{"formula": "FeCl4", "sg": "No. 65", "xc": "rVV10", "largest on-site spin moment [μ_B]": 1.661}
{"formula": "In3AlN3P", "sg": "No. 156", "xc": "r²SCAN", "a-axis lattice constant [Å]": 3.559, "c-axis lattice parameter [Å]": 11.95}
{"formula": "Au2Ni3Sn2", "sg": "No. 166", "xc": "PBEsol", "lowest zone-center optical phonon frequency (negative if imaginary) [cm-1]": 65.21}
{"formula": "ZrTaMo2S8", "sg": "No. 25", "case": "substitutional W impurity at the Mo site (site 1 of 2), 1/4 substitution", "xc": "r2SCAN+SOC", "density of states within about 0.4 eV of the Fermi energy [states/eV per atom]": 0.447}
{"formula": "perovskite GdCrO3", "xc": "PBEsol", "remark": "not the ground state", "largest on-site spin moment [μ_B]": 6.877}
{"formula": "NiAg2Cu4", "sg": "No. 107", "case": "neutral vacant Ni site, 35-atom simulation cell", "xc": "r²SCAN", "average outward breathing displacement of the defect's nearest neighbours [Å]": -0.189, "maximum host-atom displacement Δr_max [Å]": 0.203}
{"formula": "Ni5AlSe2", "sg": "No. 139", "xc": "PBEsol+DMFT", "maximum long-time d-shell magnetic moment in the paramagnetic phase [μ_B]": 0.090, "maximum equal-time d-shell moment [μ_B]": 1.021, "mass enhancement factor": 1.390}
{"formula": "antiferroelectric PbZrO3", "case": "substitutional Hf impurity at the Zr site, 1/8 substitution", "xc": "N12", "remark": "doubtful: it includes the strain energy of another functional's geometry", "substitution energy E_sub [eV]": -0.38}
{"formula": "TaPt2Pd", "sg": "No. 59", "xc": "PET-OMAD-S (machine-learned potential)", "average volume per atom [Å³/atom]": 15.2}
{"formula": "ZrSnPtS6", "sg": "No. 8", "xc": "rVV10", "B_0 [GPa]": 39}
{"formula": "LaCeCuO4", "sg": "Cmcm", "xc": "r²SCAN", "spin polarization near the Fermi level [%]": 78.59, "largest on-site spin moment [μ_B]": 0.527}
{"formula": "BaCoNiP2", "sg": "No. 119", "case": "(100) surface plane, film thickness 7.6 Å", "xc": "r²SCAN", "computed band gap [eV]": 0.00}
{"formula": "Hf3RhPd2Al3", "sg": "No. 189", "case": "(10-10) surface plane, film thickness 18.6 Å", "xc": "PET-OMAD-S (machine-learned potential)", "surface energy γ [J/m²]": 1.98}
{"formula": "SnPbSi8Ge8C2", "sg": "No. 1", "xc": "WC", "computed band gap [eV]": 0.00}
{"formula": "CaMnFeSi2", "sg": "No. 119", "case": "(100) surface plane, film thickness 7.7 Å", "xc": "r²SCAN", "mean NN distance [Å]": 2.470, "slab thickness d between the centres of the outermost atoms [Å]": 6.071, "minimum interatomic distance [Å]": 2.289}
{"formula": "Ag5InSn", "sg": "No. 123", "case": "substitutional Sb impurity at the Sn site, 1/4 substitution", "xc": "r²SCAN", "remark": "doubtful", "substitution energy E_sub [eV]": -0.11}
{"formula": "YNi4As2", "sg": "No. 136", "case": "(001) surface plane, film thickness 3.7 Å", "xc": "r²SCAN", "mean NN distance [Å]": 2.345, "slab thickness d between the centres of the outermost atoms [Å]": 2.513, "minimum interatomic distance [Å]": 2.280}
{"formula": "CsBeF3", "sg": "P212121", "case": "(001) surface, 12.9 Å film", "xc": "SevenNet-0 (machine-learned potential)", "surface energy γ [J/m²]": 0.13}
{"formula": "Sc2ZrIn", "sg": "I-4m2", "case": "(100) surface, 8.7 Å film", "xc": "PBEsol", "E_vac − E_F [eV]": 3.57}
{"formula": "Cd8S4SeTe3", "sg": "P1", "case": "neutral S interstitial, 32-atom cell", "xc": "HSE06", "computed largest energy gap near the Fermi level [eV]": 1.255, "computed HOMO-LUMO energy gap ΔE_HL [eV]": 1.255}
{"formula": "Ta2V2C3", "sg": "No. 2", "case": "substitutional Zr impurity at the Ta site, 1/10 substitution", "xc": "r2SCAN+SOC", "density of states within about 0.4 eV of the Fermi energy [states/eV per atom]": 0.475}
{"formula": "TiPt8", "sg": "No. 139", "case": "substitutional Li impurity at the Pt site (next to 11 Pt and 1 Ti), x_Li = 6.25%", "xc": "optB88-vdW", "density of states within about 0.4 eV of the Fermi energy [states/eV per atom]": 0.747}
{"formula": "SiSTe", "sg": "P21/c", "xc": "HSE06+D3", "average layer-to-layer distance [Å]": 6.978}
{"formula": "Li3PrSb2", "sg": "P-3m1", "xc": "MS-B86bl", "remark": "doubtful: it includes the strain energy of another functional's geometry", "enthalpy of formation [eV per atom]": -0.89}
{"formula": "PdPt3S8", "sg": "C2/m", "xc": "HSE06", "density of states within about 0.4 eV of the Fermi energy [states/eV per atom]": 0.313}
{"formula": "CsInBr3", "sg": "No. 148", "case": "(10-10) surface plane, film thickness 7.0 Å", "xc": "r²SCAN", "computed band gap [eV]": 1.71}
{"formula": "SrNi4P2", "sg": "No. 136", "case": "(001) surface plane, film thickness 3.5 Å", "xc": "HSE06", "remark": "doubtful: it includes the strain energy of another functional's geometry", "surface energy γ [J/m²]": 1.12}
{"formula": "Cs2Mo3As3", "sg": "P-6m2", "case": "Ge substituting for As (site 2 of 2), 1 in 12", "xc": "BEEF-vdW", "remark": "doubtful: it includes the strain energy of another functional's geometry", "substitution energy E_sub [eV]": 1.07}
{"formula": "Mg3YSc3", "sg": "No. 176", "case": "(0001) surface plane, film thickness 5.2 Å", "xc": "r2SCAN+D3(BJ)-ATM", "density of states within about 0.2 eV of the Fermi energy [states/eV per atom]": 1.876}
{"formula": "Sc2IrPd3Si4", "sg": "No. 115", "xc": "PBEsol", "density of states within about 0.4 eV of the Fermi energy [states/eV per atom]": 0.421}
{"formula": "ZrSSe", "sg": "No. 186", "case": "substitutional Bi impurity at the S site, 1/8 substitution", "xc": "HSE06+D3(BJ)", "remark": "doubtful", "total spin magnetic moment of the cell [μ_B]": 0.000, "largest on-site spin moment [μ_B]": 0.000}
{"formula": "Bi2Sb4Se4Te5", "sg": "P1", "case": "neutral Se-on-Sb antisite (site 2 of 4), 30-atom cell, from the pure elements", "xc": "SevenNet-l3i5+D3(BJ) (machine-learned potential)", "E_f [eV]": 0.80}